DFT results

Task: estimate the r2SCAN meta-GGA result for Ba2SrAu (Cmcm, orthorhombic).
Answer: Ba 5d partial density of states at the Fermi level per eV per Ba atom 1.08, Sr 4d partial density of states at the Fermi level per eV per Sr atom 0.70 and Au 5d partial density of states at the Fermi level per eV per Au atom 0.035

Task: estimate the r2SCAN meta-GGA result for Ca3Ag2Ge4 (C2/m, monoclinic).
Answer: formation energy from the elements -0.50 eV per atom

Task: estimate the r2SCAN meta-GGA result for Rb2CeTe3O12 (R-3m).
Answer: Vzz(Rb) -0.68 ×10²¹ V/m², Rb quadrupolar asymmetry parameter ηQ 0.00, magnitude of CQ(Rb) 2.21 MHz, frequency of the uppermost Rb NQR line 1.10 MHz, Vzz(Ce) -18.1 ×10²¹ V/m² and Ce quadrupolar asymmetry parameter ηQ 0.00

Q: What does r2SCAN+rVV10 give for FrSH (I4/m, tetragonal)?
A: The volume is 26.7 Å³ per atom.

Task: estimate the r2SCAN meta-GGA result for ScIr2Ga4 (R-3m, rhombohedral).
Answer: reflectivity at 450 nm 49 %, reflectivity at 550 nm 43 %, reflectivity at 633 nm 45 % and reflectivity at 650 nm 46 %

Q: What does r2SCAN meta-GGA give for Zr2TaSi2 (P4/mbm, tetragonal)?
A: The N(EF) with SOC is 0.36 per eV per atom and the spin-orbit-corrected cohesive energy E_coh is 6.48 eV per atom.

Q: What does r2SCAN meta-GGA give for Zr6P2N (C2/m)?
A: The mean interband ε″ (800–2500 nm) is 32.

Task: estimate the r2SCAN meta-GGA result for GdY2Rh2PdTl3 (Amm2, orthorhombic).
Answer: μ_Gd 7.09 μ_B and μ_Rh -0.05 μ_B

Task: estimate the r2SCAN+rVV10 shifted to the HSE06 gap result for C24H34N4NiS4 (P-1, triclinic).
Answer: index of refraction at 589 nm along a principal axis tilted 55° from b 1.70, refractive index (589 nm, 42° from c) 1.76 and RI at 589 nm (vibration direction 32° from a) 1.91

Q: What does r2SCAN+rVV10 give for TcI2Cl2 (Immm)?
A: The volume is 28.0 Å³ per atom.

Q: What does r2SCAN meta-GGA give for Sc3ZrP4 (Cmmm, orthorhombic)?
A: The Vzz(Zr) is 0.72 ×10²¹ V/m², the Zr quadrupolar asymmetry parameter ηQ is 0.37, the magnitude of CQ(Zr) is 3.05 MHz and the frequency of the uppermost Zr NQR line is 0.893 MHz.

Task: estimate the r2SCAN+rVV10 shifted to the HSE06 gap result for SnSO4 (P-1, triclinic).
Answer: direct absorption onset at α = 1 μm⁻¹ 4.53 eV, theoretical absorption onset energy minus bandgap 0.06 eV, direct absorption onset at α = 10 μm⁻¹ 5.18 eV, direct contribution to the absorption coefficient at 589 nm 0.00 per μm and maximum theoretical PV efficiency for a 0.5-micrometer-thick absorber (direct absorption only) 0.0 %

Q: What does r2SCAN meta-GGA give for Sr2Pd2Au15 (R-3m)?
A: The electronic density of states at the Fermi level N(EF) is 0.30 per eV per atom.

Q: What does r2SCAN+rVV10 shifted to the HSE06 gap give for KRaVS4 (P21/m, monoclinic)?
A: The refractive index (589 nm, 31° from c) is 2.40, the RI at 589 nm (vibration direction 13° from a) is 2.53 and the index of refraction for b-polarized light (589 nm) is 2.57.

Task: estimate the r2SCAN meta-GGA result for TaMnFe4 (F-43m, cubic).
Answer: μ_Ta -0.79 μ_B, μ_Mn 3.61 μ_B and μ_Fe 2.48 μ_B

Task: estimate the r2SCAN with spin–orbit coupling result for CsTlSnCl6 (P312, trigonal).
Answer: r2SCAN Eg w/ SOC 3.03 eV

Q: What does r2SCAN+rVV10 give for antiperovskite Rb3OBr?
A: The me* (DOS) is 0.36 m₀, the effective DOS Nc (T = 300 K) is 5.4e+18 cm⁻³, the gap to the next-higher conduction band is 1.36 eV, the mh* is 1.4 m₀, the density-of-states mass md* for holes is 5.1 m₀ and the 300 K effective density of valence-band states NV is 2.8e+20 cm⁻³.

Task: estimate the r2SCAN meta-GGA result for Sr5Mg4Al (P4/mmm, tetragonal).
Answer: ε1 at 633 nm -4.0 and optical dielectric constant (imaginary part, 633 nm) 12

Q: What does r2SCAN meta-GGA give for Rb4MoF10 (Cm, monoclinic)?
A: The r2SCAN band gap before spin-orbit correction is 1.25 eV.

Q: What does r2SCAN+rVV10 give for Fr2Cd2Te2S (C2/m, monoclinic)?
A: The Vzz(S) is 13.6 ×10²¹ V/m², the S quadrupolar asymmetry parameter ηQ is 0.10, the magnitude of CQ(S) is 22.8 MHz and the frequency of the uppermost S NQR line is 11.4 MHz.

Task: estimate the r2SCAN meta-GGA result for CaLa2Y6 (P-1).
Answer: ρλ figure of merit along the worst transport axis 71.7 ×10⁻¹⁶ Ω m²

Q: What does r2SCAN+rVV10 give for K2TeS4 (C2/m)?
A: The formation energy from the elements is -0.75 eV per atom.

Task: estimate the r2SCAN+U result for RbNpF5 (C2/c, monoclinic).
Answer: magnetic moment per atom 0.00 μ_B/atom

Q: What does r2SCAN meta-GGA give for Sr2Pd5Ga3 (Ibam, orthorhombic)?
A: The n(Pd 4d) per atom summed over filled states is 9.4, the barycentre of the filled part of the Pd 4d band referenced to the Fermi energy is -3.17 eV, the n(Ga 4s) per atom summed over filled states is 1.4, the barycentre of the filled part of the Ga 4s band referenced to the Fermi energy is -6.53 eV, the n(Ga 4p) per atom summed over filled states is 2.2 and the barycentre of the filled part of the Ga 4p band referenced to the Fermi energy is -2.91 eV.

Q: What does r2SCAN meta-GGA give for BaCuSi (P213)?
A: The ε1 at 633 nm is 8.6 and the optical dielectric constant (imaginary part, 633 nm) is 16.

Task: estimate the r2SCAN meta-GGA result for BaRh2In5 (Immm, orthorhombic).
Answer: L* (CIELAB colour) 81, CIELAB red-green coordinate a* -2, b* coordinate in CIELAB colour space 15 and C* (CIELAB color) 15

Task: estimate the r2SCAN+rVV10 result for C12H24N10O8Zn (P-1, triclinic).
Answer: effective mass of electrons 7.80 m₀

Task: estimate the r2SCAN+rVV10 result for Ca3Cu2O4Br2 (I4/mmm).
Answer: shear modulus μ 40.4 GPa, Young's modulus E 98.3 GPa, Poisson's ratio 0.22, theoretical density 4.54 g/cm^3, bulk modulus (K) 35.5 GPa and elastic anisotropy index Aᵁ 3.9

Task: estimate the r2SCAN meta-GGA result for BaLu2Si3O10 (P21/m).
Answer: C46 21.1 GPa

Q: What does r2SCAN+rVV10 give for PbIBr (Pnma)?
A: The Vzz(Br) is 7.48 ×10²¹ V/m², the Br quadrupolar asymmetry parameter ηQ is 0.02, the magnitude of CQ(Br) is 55.8 MHz and the frequency of the uppermost Br NQR line is 27.9 MHz.

Q: What does r2SCAN meta-GGA give for Y3Rh2Ga (P4/mmm, tetragonal)?
A: The unscreened plasma frequency is 4.31 eV, the rms Fermi velocity ⟨v_F²⟩^(1/2) is 5.49 ×10⁵ m/s, the resistivity–mean free path product (ρλ) is 15.6 ×10⁻¹⁶ Ω m², the minimum unscreened plasma frequency is 4.10 eV, the largest principal plasma frequency is 4.41 eV and the ρ × λ (best axis) is 14.6 ×10⁻¹⁶ Ω m².

Task: estimate the r2SCAN meta-GGA result for Hf2Ir3Zn2 (C2/m, monoclinic).
Answer: reflectivity at 450 nm 43 %, reflectivity at 550 nm 50 %, reflectivity at 633 nm 49 % and reflectivity at 650 nm 49 %